- gaseous Ga(NH2), name: amidogallium: binary-encounter-Bethe (BEB) theory on G0W0 levels//ωB97X-D3(BJ) (remark: not checked against measurements) total electron-impact ionization cross section at 70 eV 6.43 Å², total electron-impact ionization cross section at 100 eV 6.25 Å², total electron-impact ionization cross section at 200 eV 5.13 Å², total electron-impact ionization cross section at 500 eV 3.24 Å², total electron-impact ionization cross section at 1000 eV 2.07 Å²
- corundum (Al2O3), Mg–Y defect pair (Mg_{Al}–Y_{Al}), charge +2, spin 3/2, about C1 symmetry, nucleus: Mg with 5 O at 1.89 to 2.41 Å, part of the defect, 2.52 Å from the atom with the most spin: r²SCAN on HSE06 geometries quadrupole coupling eQVzz/h of ²⁵Mg 16.4 MHz, net spin on the atom (in its Voronoi cell) -0.001 electrons
- alpha-quartz SiO2 in P3221, B on Si's site next to Hf on Si's site, in its lowest form at each charge: HSE06 (remark: the supercell may bias an open shell's anisotropy; it may have changed its form; not checked against measurements) change in formation energy at +2% biaxial strain in the (001) plane (charge 0) -36 meV
- unmodified copper (100), ordered monolayer of C6H6O (R-OH → RO* + ½ H2, R = phenyl), 5.26 × 10¹⁴ molecules/cm², 2 per cell: rev-vdW-DF2 (remark: not checked against measurements) reaction energy per molecule (from the uncoated surface and the gas, negative if favourable) -0.69 eV, reaction energy per area (from the uncoated surface and the gas, negative if favourable) -3.6 eV/nm², work function of the uncoated surface 4.81 eV
- indium gallium oxide (amorphous, 2 In per 1 Ga), O atom (bonded to 2 In and 1 Ga; 3.78 Å from the defect) at an O vacancy (charge 0; the missing O was bonded to 2 In and 1 Ga; nearest metals In at 1.7 Å, Ga at 1.9 Å, In at 2.4 Å, In at 3.4 Å and In at 3.4 Å): HSE06 on r²SCAN geometries (remark: such values missed their lab check; a learned potential made the glass; it may ionize in a larger cell) quadrupole coupling C_Q of ¹⁷O 3.81 MHz
- CH3CH2OH(ads) → CH3CHOH(ads) + H(ads) on Rh(111) at a PF3 precoverage of 3.0 nm⁻², lateral cell area: 1.01 nm²: r²SCAN+rVV10//rev-vdW-DF2 (remark: the same calculation in rev-vdW-DF2 missed its lab check on clean surfaces' barriers; the slab's lower magnetic state isn't used) activation barrier from the adsorbed reactant 0.63 eV, reverse activation barrier from the separately adsorbed products 0.88 eV, energy of the transition state less that on the clean surface, both relative to the gas -0.21 eV
- alpha-Ga2O3, Mn interstitial defect (Mn_{i}): r²SCAN with HSE06 band edges (remark: a lower state may be missing; a further charge may be stable) highest stable charge 4 e, lowest stable charge 0.00 e
- Nb_Hf near the a-HfO2/a-SiO2 interface, site in the amorphous HfO2 film, 0.2 Å off interface 2, CN = 7 (O): r2SCAN (remark: one site in one model; a metastable level in HSE06; includes a wider rearrangement of the stack; not converged with the cell's size; the same calculation in HSE06 missed its lab check) transition level above valence band of amorphous HfO2 (-2/-3) 3.35 eV
- monoclinic HfO2 in P21/c, Si on Hf's site next to Si on Hf's site, net spin 0 μB at charge -2 and 1 μB at charge -3, in a metastable form at charge -2: r2SCAN (remark: a lower electronic state was found; one charge is never the lowest (negative U); the pair isn't bound at some charges; one vibration describes it poorly; one charge would lose its carrier to a band; the host also self-traps holes; such values missed their lab check) emission width at 0 K (hole capture at charge -3) 0.40 eV
- Mo(NH2)(PF3)* dissociation to Mo(NH)(PF3)* and H* on the Mo/N termination of β-Mo2N(001): rev-vdW-DF2 (remark: this method puts whole depositions too far uphill) reaction energy (each species adsorbed separately) -0.02 eV
- a-Si3N4 (NH2 areal density = 4.3 nm⁻², NH areal density = 4.3 nm⁻²), etch step (*N)3Si(NH2) + HCl(g) → (*N)3SiCl + NH3(g) (HCl replacing NH2), reaction site: Si, initial bonds to N: 1.72, 1.75, 1.77 and 1.77 Å, bond broken: 1.72 Å, cell area: 1.16 nm²: HSE06-D3(BJ)//r²SCAN+rVV10 (remark: not checked against measurements; its edge-sharing tetrahedra may be unusually reactive; one patch of a glass that a learned potential made; one site of one small amorphous model; the surface is metastable, as it has a lower form) reaction energy (from the separated reactants to the separated products) -0.64 eV, reaction energy (from the separated reactants to the adsorbed products, before desorption) -1.06 eV, desorption energy of the gaseous product 0.42 eV
- gallium zinc oxide (amorphous, 1 Ga per 5 Zn), O atom (bonded to 1 Ga and 3 Zn; 3.03 Å from the defect) at an O vacancy (charge +2; the missing O was bonded to 1 Ga and 2 Zn; nearest metals Zn at 2.0 Å, Zn at 2.7 Å, Ga at 2.7 Å, Zn at 2.8 Å and Zn at 3.0 Å): r2SCAN (remark: not checked against measurements; a learned potential made the glass; includes a lasting rearrangement of the glass; without the cell's charged background, about 0.2 eV higher per unit of positive charge; with the core hole its sign may differ) initial-state O 1s binding-energy shift (relative to its element's mean in the defect-free film) 0.47 eV, initial-state O 1s binding-energy shift (relative to the same atom without the defect) 0.06 eV
- Al1 N1, Ru at the Al position (Ru_{Al}), charge +2, spin 1/2, about Cs symmetry, nucleus: N with 1 Ru at 1.89 Å and 3 Al at 1.95 to 1.97 Å, 1.89 Å from the atom with the most spin, mean of 2 alike: HSE06 isotropic ¹⁴N hyperfine coupling a -0.31 MHz, axial ¹⁴N hyperfine coupling b (A∥ = a + 2b) 3.38 MHz, quadrupole coupling eQVzz/h of ¹⁴N 2.41 MHz, field-gradient asymmetry η 0.70, net spin on the atom (in its Voronoi cell) 0.038 electrons, net p spin on the atom (in its PAW sphere) 0.022 electrons
- Al–As bond oxidation in AlCl2(H2O)-AsH2 (AlAs cluster model) by aqueous H2O2, stepwise oxidation mechanism, 3 additional explicit waters, etchant concentration 1 mol/L: ωB97M-V/SMD//B3LYP-D4 (remark: this method missed its lab check; probably too high, as this functional overestimates saddles with a long O-O bond; includes the metal's uptake of water; the metal may hold too few waters) Gibbs energy of the fourth transition state relative to the separated reactants (As-O forms, Al-As breaks and O-O breaks, 25 °C) 32.9 kJ/mol
- initially bare amorphous InGaZnO4 surface modified by 6.0 added HF per nm², recoil ejection of F from the surface, θ = 0° kick along the outward normal to F, 6.129 eV, anchored by 1 F-Zn and 1 F-In bonds, 0.38 Å below the highest atom, 1.16 nm² cell, 0 K, single trajectory: r²SCAN molecular dynamics (remark: the fragment may still share charge with the slab where its flight was stopped; a learned potential made the glass) greatest force pulling the F back 2.35 eV/Å, rise of the F at the greatest force 0.80 Å, angle of its flight from the normal (as the F comes clear) 10 degrees, kinetic energy of its lateral motion (as the F comes clear) 0.05 eV, kinetic energy of the slab (as the F comes clear) 0.38 eV, largest displacement in the slab (as the F comes clear) 0.40 Å
- the aqueous equilibrium [TiO(H2O)5]²⁺ + C2H8O7P2 ⇌ [Ti(C2H8O7P2)(OH)2(H2O)2]²⁺ + 2 H2O, ligand, in any protonation state: 1-hydroxyethane-1,1-diphosphonate: ωB97M-V/SMD//B3LYP-D4 with 12 explicit outer waters (remark: not checked against measurements, and ωB97M-V/SMD's mean absolute error on binding constants is 2.5 log units; a species often fell apart among outer waters) log10 of the equilibrium constant at 25 °C 5.6, standard Gibbs energy of reaction at 25 °C -31.8 kJ/mol